{"formula": "Na4Ba3P4", "sg": "Immm", "xc": "hybrid DFT (HSE06)", "theoretical band gap Eg [eV]": 0.91}
{"formula": "CaC2O4", "sg": "Pmna", "xc": "DFT (r2SCAN)", "ΔHf [eV per atom]": -1.96, "measured": "CaC2O4 (phase not stated): formation enthalpy -1360.6 kJ/mol (single crystal, 298 K)"}